{"formula": "low-density a-InGaZnO4 (ρ = 5.24 g/cm³)", "case": "O atom (neighbours Ga at 1.84 Å (which has 4 O), Zn at 1.88 Å (3 O), In at 2.15 Å (5 O); 2.98 Å from the defect) at an O vacancy (charge +2; the missing O was bonded to 1 In, 1 Ga and 1 Zn; nearest metals In at 2.2 Å, Zn at 2.2 Å, Ga at 2.8 Å, Zn at 3.1 Å and In at 3.5 Å), 1 eV broadening, energy scale calibrated to ZnO's measured peak", "xc": "r²SCAN with a full core hole", "remark": "not checked against measurements; a learned potential made the glass; includes a lasting rearrangement of the glass", "maximum cross-section σ_max of the 1st of 4 O K-edge absorption peaks [Mb]": 1.11, "O K-edge absorption cross section at the 2nd of 4 peaks [Mb]": 0.77, "O K-edge NEXAFS cross section at the 3rd of 4 maxima [Mb]": 0.53, "O K-edge XAS intensity at the top of peak 4 of 4 (as a cross section) [Mb]": 0.47}